DFT results

BaAg2 (Imma), (0001) surface
functional: DFT-r2SCAN
WF: 2.3 eV

cubic BaNbO₃, (110) facet
functional: r2SCAN+rVV10
WF: 3.1 eV

V₅C₂ (P1̄, no. 2), (001) facet
functional: DFT-r2SCAN
WF: 4.5 eV

Sc3ZnO (Pm-3m), (110) surface
functional: DFT-r2SCAN
WF: 2.8 eV

Sc₃Ni₃Zn (Cmcm, no. 63), (011) facet, spin-unpolarized
functional: DFT-r2SCAN
WF: 3.2 eV

Ge₅Te₆ (R3̄m, no. 166), (0001) facet
functional: DFT-PBEsol
WF: 4.9 eV

ThSc₂Co₉ (R3̄m, no. 166), (101̄1) facet
functional: DFT-r2SCAN
WF: 3.1 eV

KPt₂ (Fd3̄m, no. 227), (100) facet
functional: DFT-r2SCAN
WF: 3.6 eV

Mn₅GeSi₂ (Amm2, no. 38), (010) facet
functional: DFT-r2SCAN
WF: 4.8 eV

gamma-gallium (Cmcm, no. 63), (001) facet
functional: DFT-r2SCAN
WF: 4.2 eV
observed: Ga (α-Ga, Cmce): work function 4.35 eV

Sc₆Pd₅ (Immm, no. 71), (123) facet
functional: DFT-r2SCAN
WF: 3.6 eV

BiPd₂O₄ (P1̄, no. 2), (001) facet
functional: DFT-r2SCAN
WF: 4.4 eV

Hf3Si2 (P4/mbm), (201) surface
functional: r2SCAN+rVV10
WF: 4.3 eV

Ca₂Fe₂N₃ (C2/m, no. 12), (100) facet
functional: DFT-r2SCAN
WF: 3.4 eV

Sc₂BiO (P4/nmm, no. 129), (001) facet
functional: DFT-r2SCAN
WF: 3.2 eV

MnFe₄Ga (P3m1, no. 156), (112̄0) facet
functional: DFT-r2SCAN
WF: 4.5 eV

Nb5AlSn2 (I4/mcm), (112) surface
functional: DFT-r2SCAN
WF: 3.9 eV

Pm₃Er (P6₃/mmc, no. 194), (202̄1) facet
functional: DFT-PBEsol
WF: 3.1 eV

CrZn5 (Cmmm), (131) surface
functional: DFT-r2SCAN
WF: 4.5 eV

Mn₅Co₆Al (Cmmm, no. 65), (110) facet
functional: DFT-r2SCAN
WF: 4.2 eV

Nb₅Bi (P4₂/mmc, no. 131), (001) facet
functional: DFT-r2SCAN
WF: 3.7 eV

ZrFe₆Ge₄ (R3̄m, no. 166), (0001) facet
functional: DFT-r2SCAN
WF: 5.2 eV

Li₂Pt (P6/mmm, no. 191), (101̄0) facet
functional: DFT-r2SCAN
WF: 2.7 eV

D88 pentatitanium trisilicide, (0001) facet
functional: DFT-r2SCAN
WF: 3.2 eV
observed: Ti5Si3 (P63/mcm): work function 3.71 eV